{"compound": "copper metavanadate", "space_group": "P-1, #2", "system": "+1% strain along [001], no Poisson relaxation", "method": "MACE-MPA-0+D3(BJ) (machine-learned potential)", "min. optical phonon freq. at Γ (imag. as negative) [cm^-1]": 101.3}
{"compound": "LaY3Sb2Se2", "space_group": "Pm, #6", "system": "(100)-plane biaxial strain: -0.5%", "method": "r2SCAN", "min. optical phonon freq. at Γ (imag. as negative) [cm^-1]": 67.20}
{"compound": "CuSn4", "space_group": "Ccce", "system": "+1% uniaxial strain along [010]", "method": "PET-MAD-S 1.6 (machine-learned potential)", "remark": "doubtful", "min. optical phonon freq. at Γ (imag. as negative) [cm^-1]": 32.25}
{"compound": "In2Ga3As2Sb3", "space_group": "Imm2, #44", "method": "PBEsol", "min. optical phonon freq. at Γ (imag. as negative) [cm^-1]": 34.76}
{"compound": "KLuO2", "space_group": "R-3m, #166", "method": "SevenNet-l3i5 (machine-learned potential)", "min. optical phonon freq. at Γ (imag. as negative) [cm^-1]": 96.31}
{"compound": "HfZrMoCu", "space_group": "F-43m", "method": "r2SCAN", "min. optical phonon freq. at Γ (imag. as negative) [cm^-1]": 150.0, "e-ph coupling constant": 0.365, "electron mean free path (EMFP) at 300 K [nm]": 5.913}
{"compound": "cobalt metaphosphate", "space_group": "P-31m, #162", "system": "using the CoAs2O6 cell parameters", "method": "PET-OMat-S (machine-learned potential)", "min. optical phonon freq. at Γ (imag. as negative) [cm^-1]": 116.4}
{"compound": "ordered Zr0.25Ti0.75Si", "space_group": "Cm, #8", "system": "+1% axial strain in the [100] direction", "method": "r2SCAN", "min. optical phonon freq. at Γ (imag. as negative) [cm^-1]": 164.2}